Formula & Space group & Method & Result \\
\hline
SrAl2Cl8 & P2/c, #13 & r2SCAN+rVV10 shifted to the HSE06 gap & E_onset (direct absorption, α = 1/μm) 6.98 eV; computed absorption onset relative to the band gap 0.23 eV; E_onset (direct absorption, α = 10/μm) 7.85 eV; direct absorption coefficient at 589 nm 0.00 per μm; ideal PCE at 0.5 μm absorber thickness (direct transitions only) 0.0 % \\
Zr2ZnSb & P21/m, #11 & r²SCAN & mean imaginary part of the interband dielectric function from 800 to 2500 nm 23 \\
C16H20O & P21, #4 & r2SCAN+rVV10 & conduction-band density-of-states effective mass 4.2 m_0; conduction band effective density of states N_c at 300 K 2.2e+20 per cm³; energy separation to the next conduction band 0.01 eV; m_h* 2.9 m_0; effective hole mass for density of states calculations 7.6 m_0; effective valence band density of states (300 K) 5.2e+20 per cm³ \\
Sc3Zr4Al & Immm, #71 & r²SCAN & interband imaginary permittivity ε″ at 3 eV 14; interband imaginary permittivity ε″ at 5 eV 6.4 \\
YZrZn10 & Pmmm, #47 & r²SCAN & plasma energy 3.77 eV; root mean square (RMS) electron velocity on the Fermi surface 5.52 ×10⁵ m/s; product of resistivity and mean free path 20.9 ×10⁻¹⁶ Ω m²; smallest principal plasma frequency 3.57 eV; largest principal plasma frequency 3.91 eV; ρλ along the most favorable axis 19.3 ×10⁻¹⁶ Ω m² \\
MgTiPtCu & F-43m, #216 & r²SCAN & Ti 3d orbital occupancy per atom 3.0; occupied Ti 3d band center relative to the Fermi level -2.16 eV; Pt 5d orbital occupancy per atom 9.1; occupied Pt 5d band center relative to the Fermi level -4.01 eV; Cu 3d orbital occupancy per atom 9.7; occupied Cu 3d band center relative to the Fermi level -3.20 eV \\
Ti4ZnPN2 & P-6m2, #187 & r²SCAN & N 2p orbital occupancy per atom 4.2; occupied N 2p band center relative to the Fermi level -5.42 eV \\
Sr2NiPoO6 & C2/m & r2SCAN+U & d_NN(Po–O) 2.04 Å; d_NN(Ni–O) 2.06 Å; d_NN(Sr–O) 2.50 Å \\
Rb2CdSiS4 & Fddd & r2SCAN+rVV10 & average Bader charge of Rb 0.85 e; average Bader charge of Cd 0.83 e; average Bader charge of Si 2.67 e; average Bader charge of S -1.30 e \\
Ti5Sn4 & P63/mcm, #193 & r²SCAN & Ti 3d PDOS at E_F (states/eV/Ti atom) 0.73; Sn 5s PDOS at E_F (states/eV/Sn atom) 0.008; Sn 5p PDOS at E_F (states/eV/Sn atom) 0.098 \\
C8H6CdClN3O3S & P21, #4 & r2SCAN+rVV10 & 11 component of the elastic stiffness tensor in Voigt notation 37.0 GPa; 12 component of the elastic stiffness tensor in Voigt notation 17.1 GPa; 13 component of the elastic stiffness tensor in Voigt notation 30.4 GPa; 22 component of the elastic stiffness tensor in Voigt notation 46.1 GPa; 23 component of the elastic stiffness tensor in Voigt notation 17.9 GPa; 33 component of the elastic stiffness tensor in Voigt notation 50.8 GPa \\
C12H12CdO6 & C2221, #20 & r2SCAN+rVV10 shifted to the HSE06 gap & E_onset (direct absorption, α = 1/μm) 3.47 eV; computed absorption onset relative to the band gap 0.16 eV; E_onset (direct absorption, α = 10/μm) 3.56 eV; direct absorption coefficient at 589 nm 0.00 per μm; ideal PCE at 0.5 μm absorber thickness (direct transitions only) 1.3 % \\
La2Au3Si & Fmmm & r²SCAN & DOS at E_F with SOC 0.57 per eV per atom \\
Zr3PdPt2ZnGa2 & Amm2, #38 & r²SCAN & plasma energy 3.28 eV; root mean square (RMS) electron velocity on the Fermi surface 4.88 ×10⁵ m/s; product of resistivity and mean free path 24.8 ×10⁻¹⁶ Ω m²; smallest principal plasma frequency 1.01 eV; largest principal plasma frequency 5.38 eV; ρλ along the most favorable axis 9.89 ×10⁻¹⁶ Ω m² \\
Li2Sc2NpS6 & C2/m, #12 & r²SCAN & electron effective mass 3.60 m_0 \\
LaCu4In8 & I4/mmm & r²SCAN & computed E_gap 0.00 eV \\